Simulation summary

Mg2CuGa8 in Cmmm, Si substitutional on Ga (SiGa) (site 1 of 3), 1 in 24 by N12 (remark: doubtful: it includes the strain energy of another functional's geometry) => ΔE_sub 0.51 eV
wurtz-stannite copper zinc silicon sulfide, Pb substitutional on Zn (PbZn), 1 in 4 by r2SCAN+rVV10 => ΔE_sub 1.45 eV
KN2O2SF5 in P2_1/m, Se substitutional on S (SeS), 1 in 4 by LDA (remark: doubtful: it includes the strain energy of another functional's geometry) => ΔE_sub 2.59 eV
CuInO3 in R3m, F substitutional on O (FO) (site 3 of 3), 1 in 21 by HSE06 (remark: doubtful: it includes the strain energy of another functional's geometry) => ΔE_sub -1.26 eV
Ba2BiTaO6 in C2/m, Mg substitutional on Bi (MgBi), 1 in 4 by r2SCAN+rVV10 => ΔE_sub -2.93 eV
Zr3Sb4 in I4/mmm, Hf substitutional on Zr (HfZr) (14-fold site), 1 in 15 by HSE06 => ΔE_sub 0.51 eV
AuAg8In3 in P3m1, Li substitutional on Ag (LiAg) (site 7 of 8), 1 in 32 by SevenNet-0 (machine-learned potential) => ΔE_sub -0.59 eV
CaGe2O5 in Pbam, Au substituting for Ca, 1 in 4 by HSE06 => ΔE_sub 9.08 eV
HfTi2In in P4/mmm, Pb substitutional on In (PbIn), 1 in 8 by r2SCAN => ΔE_sub 0.37 eV
Cu3AlTe4 in P-43m, Ga substitutional on Al (GaAl), 1 in 4 by PBEsol => ΔE_sub 0.54 eV
RbP2H3O6 in P-1, Si substituting for P (site 2 of 2), 1 in 4 by r2SCAN => ΔE_sub 0.86 eV
MnGa2S3Te in P1, Ti substitutional on Ga (TiGa) (site 1 of 2), 1 in 10 by r2SCAN => ΔE_sub -0.87 eV
Y2PtZn5 in P2_1/m, Ni substitutional on Zn (NiZn) (9-fold site), 1 in 20 by HSE06 => ΔE_sub 0.08 eV
V3Mo3Si2 in R32, Sb substitutional on Si (Sb_Si), 1 in 8 by r2SCAN => ΔE_sub 1.56 eV
Zr3GeO8 in Fmm2, Br substitutional on O (BrO) (4-fold site), 1 in 16 by HSE06 => ΔE_sub 6.84 eV
Cd4Zn4S7Te in Pm, Al substitutional on Zn (AlZn) (site 1 of 4), 1 in 8 by PBEsol => ΔE_sub 0.45 eV
wolframite-type magnesium tungstate, Y substitutional on W (YW), 1 in 8 by HSE06 (remark: doubtful: two programs disagree under PBEsol) => ΔE_sub 4.35 eV
SrZn11 in I41/amd, Cd substituting for Zn (site 1 of 3), 1 in 22 by r2SCAN+SOC (remark: doubtful: it includes the strain energy of another functional's geometry) => ΔE_sub 0.00 eV
In4Au3SnBi in P3m1, Cd substitutional on In (CdIn) (site 2 of 4), 1 in 16 by r2SCAN+SOC (remark: doubtful: it includes the strain energy of another functional's geometry) => ΔE_sub 0.08 eV
thorium(IV) phosphide in I-43d, Si substitutional on P (SiP), 1 in 16 by MS2 (remark: doubtful: it includes the strain energy of another functional's geometry) => ΔE_sub 2.35 eV
MgSc2Al9 in P4/mmm, Hf substituting for Sc, 1 in 8 by r2SCAN => ΔE_sub 0.24 eV
Mn3Co2Pt2Ni5 in Pm, Ag substitutional on Pt (AgPt) (next to 4 Co, 4 Mn, 2 Ni and 2 Pt), 1 in 4 by PBEsol => ΔE_sub 1.41 eV
HfSi2 in C2/c, Nb substituting for Hf, 1 in 10 by r2SCAN => ΔE_sub 0.63 eV
layered lithium niobite, Mg substitutional on Li (MgLi), 1 in 8 by HSE06 (remark: doubtful: it includes the strain energy of another functional's geometry) => ΔE_sub 1.95 eV